First-principles data

crystal, space group, theory, theoretical bandgap [eV], measured
PdPu2N2, I4/mmm, r²SCAN, 0.00, -
calcium vanadium oxide (CaV2O4), #1, HSE06, 2.11, "CaV2O4 (Pnma): optical gap = 0.07 eV (onset of optical conductivity, optical conductivity from reflectivity)"
Rh3Al, I4/mmm, HSE06, 0.00, -
barium manganese uranium telluride (Ba2MnUTe6), #87, HSE06, 0.00, -